r2SCAN run on Be₃H₄F₂ (#5) finished: calculated E_gap = 6.69 eV
HSE06 run on Ra2ThSbO6 (R-3) finished: calculated E_gap = 2.95 eV
HSE06 run on Cs2BaTa2O7 (I4/mmm) finished: calculated E_gap = 3.56 eV
r2SCAN+rVV10 run on Mo₅Se₆Cl₆ (#157) finished: calculated E_gap = 1.42 eV
r2SCAN run on Fe₂NiBa₃O₉ (#186) finished: calculated E_gap = 1.09 eV
r2SCAN+U run on NiFe4Ti3O12 (P1) finished: calculated E_gap = 0.99 eV
r2SCAN+rVV10 run on AgLiB₂O₄ (#2) finished: calculated E_gap = 2.67 eV
HSE06 run on WZrLi₂N₄ (#82) finished: calculated E_gap = 3.00 eV
r2SCAN run on GaKO₂ (#122) finished: calculated E_gap = 3.81 eV
r2SCAN run on GdLa₂N₃ (#164) finished: calculated E_gap = 0.28 eV
HSE06 run on Zn2GeSe4 (I-42m) finished: calculated E_gap = 2.55 eV
HSE06 run on SnCsF₅ (#123) finished: calculated E_gap = 7.11 eV